Computed values

Crystal; Case; Functional; Remark; Result
free pair of neutral zirconium and osmium atoms; lowest state found, head-on (180° c.m. scattering), c.m. energies; scalar-relativistic ωB97M-V; not checked against measurements; "distance of closest approach (at 300 eV) 0.942 Å; distance of closest approach (at 1000 eV) 0.711 Å; distance of closest approach (at 3000 eV) 0.522 Å"
free pair of neutral bromine and zirconium atoms; lowest state found, head-on (180° c.m. scattering), c.m. energies; scalar-relativistic ωB97M-V; not checked against measurements; "distance of closest approach (at 1000 eV) 0.628 Å; distance of closest approach (at 3000 eV) 0.4494 Å"
an isolated pair of neutral O and Mg atoms; lowest electronic state found, head-on collision, by centre-of-mass energy; scalar-relativistic LDA; not checked against measurements; "distance of closest approach (at 1 eV) 1.307 Å; distance of closest approach (at 3 eV) 1.254 Å; distance of closest approach (at 10 eV) 1.132 Å; distance of closest approach (at 30 eV) 0.943 Å; distance of closest approach (at 100 eV) 0.668 Å; distance of closest approach (at 300 eV) 0.4742 Å"
free pair of neutral silicon and iodine atoms; lowest state found, head-on (180° c.m. scattering), c.m. energies; scalar-relativistic MP2; not checked against measurements; distance of closest approach (at 1000 eV) 0.563 Å
free pair of neutral helium and fluorine atoms; lowest state found, head-on (180° c.m. scattering), c.m. energies; scalar-relativistic r²SCAN; not checked against measurements; "distance of closest approach (at 1 eV) 1.372 Å; distance of closest approach (at 3 eV) 1.122 Å; distance of closest approach (at 10 eV) 0.832 Å; distance of closest approach (at 30 eV) 0.564 Å; distance of closest approach (at 100 eV) 0.3814 Å; distance of closest approach (at 300 eV) 0.2484 Å"
free pair of neutral sodium and sulfur atoms; lowest state found, head-on (180° c.m. scattering), c.m. energies; scalar-relativistic PBE0; not checked against measurements; "distance of closest approach (at 1000 eV) 0.3725 Å; distance of closest approach (at 3000 eV) 0.2285 Å"
isolated neutral Ba–Ba atom pair; lowest state found, head-on (180° c.m. scattering), c.m. energies; scalar-relativistic r²SCAN; not checked against measurements; "distance of closest approach (at 1 eV) 2.604 Å; distance of closest approach (at 3 eV) 2.375 Å; distance of closest approach (at 10 eV) 2.066 Å; distance of closest approach (at 30 eV) 1.743 Å; distance of closest approach (at 100 eV) 1.376 Å; distance of closest approach (at 300 eV) 1.042 Å"
free pair of neutral strontium and palladium atoms; lowest state found, head-on (180° c.m. scattering), c.m. energies; scalar-relativistic MP2; not checked against measurements; "distance of closest approach (at 1 eV) 1.845 Å; distance of closest approach (at 3 eV) 1.753 Å; distance of closest approach (at 10 eV) 1.588 Å; distance of closest approach (at 30 eV) 1.385 Å; distance of closest approach (at 100 eV) 1.135 Å; distance of closest approach (at 300 eV) 0.910 Å"